Simulation summary

Within PBE+D3(BJ), GaNbS4 [P2/m] (-0.5% biaxial strain in the (100) plane) is found to have a calculated band gap of 0.00 eV.

Ba2ZrTiO6 [P4/mmm, tetragonal] (+2% [001] uniaxial strain) was studied in r²SCAN, where its mean transverse strain equals -0.446 %.

Within GGA-PBEsol, PdSb3 [Im-3, cubic] is found to have a density of 7.485 g/cm³, a mean distance to the nearest neighbour of 2.676 Å, a lattice constant a of 9.425 Å and a mean distance from the Pd site to its 6 nearest neighbours of 2.676 Å.

Within HSE03, a two-dimensional structure of Pt4S5Te2Se (fixed Sn4S5Te2Se cell) (remark: doubtful) is found to have an electron affinity of 4.26 eV.